{"compound": "rhombohedral Al2O3(11-23)/rhombohedral RbNdO2(10-14) heterojunction", "method": "r2SCAN+rVV10 with HSE06 band edges", "remark": "4f levels left out", "ΔEv (Al2O3 relative to RbNdO2) [eV]": -0.677, "ΔEc (Al2O3 relative to RbNdO2) [eV]": 2.73}
{"compound": "cubic InP(110)/orthorhombic Sr2Ta2O7(010) heterojunction", "method": "r2SCAN+rVV10 with HSE06 band edges", "ΔEv (InP relative to Sr2Ta2O7) [eV]": 3.33, "ΔEc (InP relative to Sr2Ta2O7) [eV]": 0.351}
{"compound": "Pm-3m BaZrO3(110) on P6322 CaTa4O11(10-12)", "method": "r2SCAN+rVV10 with HSE06 band edges", "ΔEv (BaZrO3 relative to CaTa4O11) [eV]": 0.187, "ΔEc (BaZrO3 relative to CaTa4O11) [eV]": -0.0862}
{"compound": "orthorhombic CaSO4(001)/hexagonal In2Se3(10-10) heterojunction, coincidence cell 2", "method": "r2SCAN+rVV10 with HSE06 band edges", "ΔEv (CaSO4 relative to In2Se3) [eV]": -2.74, "ΔEc (CaSO4 relative to In2Se3) [eV]": 3.61}
{"compound": "Fm-3m LiF(100) on I41/amd NbBO4(110)", "method": "r2SCAN+rVV10 with HSE06 band edges", "ΔEv (LiF relative to NbBO4) [eV]": -1.10, "ΔEc (LiF relative to NbBO4) [eV]": 6.44}
{"compound": "cubic BaZrO3(100)/cubic InP(100) heterojunction, coincidence cell 2", "method": "r2SCAN+rVV10 with HSE06 band edges", "ΔEv (BaZrO3 relative to InP) [eV]": -1.82, "ΔEc (BaZrO3 relative to InP) [eV]": 1.48}
{"compound": "cubic NaBr(100)/tetragonal Ba2SnO4(001) heterojunction, coincidence cell 2", "method": "r2SCAN+rVV10 with HSE06 band edges", "ΔEv (NaBr relative to Ba2SnO4) [eV]": -1.55, "ΔEc (NaBr relative to Ba2SnO4) [eV]": -0.638}
{"compound": "tetragonal CdZnTe2(100) [zincblende (110)]/orthorhombic Sr2Nb2O7(010) heterojunction", "method": "r2SCAN+rVV10 with HSE06 band edges", "ΔEv (CdZnTe2 relative to Sr2Nb2O7) [eV]": 2.60, "ΔEc (CdZnTe2 relative to Sr2Nb2O7) [eV]": 0.0747}
{"compound": "cubic C(110)/pyroxene-type BiGaO3(001) heterojunction, coincidence cell 2", "method": "r2SCAN+rVV10 with HSE06 band edges", "ΔEv (C relative to BiGaO3) [eV]": -0.0168, "ΔEc (C relative to BiGaO3) [eV]": 2.35}
{"compound": "trigonal GeO2(10-10)/chalcopyrite CuBS2(103) heterojunction", "method": "r2SCAN+rVV10 with HSE06 band edges", "ΔEv (GeO2 relative to CuBS2) [eV]": -2.32, "ΔEc (GeO2 relative to CuBS2) [eV]": 0.371}
{"compound": "hexagonal GaS(0001)/hexagonal MoS2(0001) heterojunction", "method": "r2SCAN+rVV10 with HSE06 band edges", "ΔEv (GaS relative to MoS2) [eV]": -0.430, "ΔEc (GaS relative to MoS2) [eV]": 0.401}
{"compound": "cubic ZnS(110)/orthorhombic SrBi2Ta2O9(100) heterojunction, coincidence cell 2", "method": "r2SCAN+rVV10 with HSE06 band edges", "ΔEv (ZnS relative to SrBi2Ta2O9) [eV]": 1.41, "ΔEc (ZnS relative to SrBi2Ta2O9) [eV]": 1.08}
{"compound": "cubic CaSe(100)/cubic BaZrO3(100) heterojunction", "method": "r2SCAN+rVV10 with HSE06 band edges", "ΔEv (CaSe relative to BaZrO3) [eV]": 2.29, "ΔEc (CaSe relative to BaZrO3) [eV]": 0.457}
{"compound": "cubic BaTe(100)/tetragonal SrO2(001) heterojunction, coincidence cell 2", "method": "r2SCAN+rVV10 with HSE06 band edges", "ΔEv (BaTe relative to SrO2) [eV]": 1.79, "ΔEc (BaTe relative to SrO2) [eV]": -0.868}
{"compound": "Fm-3m MgS(100) on P-4m2 AlInP2(112) [zincblende (110)], fit 3", "method": "r2SCAN+rVV10 with HSE06 band edges", "ΔEv (MgS relative to AlInP2) [eV]": -1.24, "ΔEc (MgS relative to AlInP2) [eV]": 0.411}
{"compound": "α-CaF2(110)/tetragonal BaTiO3(100) heterojunction, coincidence cell 2", "method": "r2SCAN+rVV10 with HSE06 band edges", "ΔEv (CaF2 relative to BaTiO3) [eV]": -2.48, "ΔEc (CaF2 relative to BaTiO3) [eV]": 3.72}